Crystal & System & Method & Remark & Fermi-referenced C 1s XPS binding energy calibrated to a single measured peak [eV] \\
\hline
Mo(110) with one threefold-site O atom per two top-layer Mo atoms (2×1 periodicity) & C atom (bonded to H, 2 C and Ru; one of 5 alike) of intact adsorbed RuCpEt(CO)2, at a coverage of 0.89/nm² & RPBE ΔSCF on r²SCAN+rVV10 geometries & its lab check passed, but had no case like this & 284.57 \\